Simulation summary

Crystal & Space group & Case & Theory & Principal ¹³C hyperfine coupling constant of smallest magnitude [MHz] & Intermediate-magnitude principal value of the ¹³C hyperfine tensor [MHz] & ¹³C hyperfine tensor eigenvalue with the largest absolute value [MHz] & Core-polarization contribution to the ¹³C isotropic hyperfine coupling constant [MHz] \\
\hline
4H-SiC & P63mc & Ti on Si's site next to interstitial N, 4H polytype, charge 0, spin 1/2, on the quasi-cubic site of Si, about Cs symmetry, nucleus: C with 4 Si at 1.85 to 1.90 Å, 3.93 Å from the atom with the most spin, mean of 2 alike & HSE & 9.95 & 10.0 & 18.0 & -2.41 \\